Mg3Ru2PtSn3 (P-62m), (10-10) surface, 19.4 Å film | PBEsol | electron work function 4.16 eV